Task: estimate the hybrid DFT (HSE06) result for a Lu–Sc defect pair (Lu_Hf–Sc_Hf) in monoclinic HfO2 (remark: the host may rearrange around Lu_Hf–Sc_Hf(+2)).
Answer: total spin moment for q = +2 2 Bohr magnetons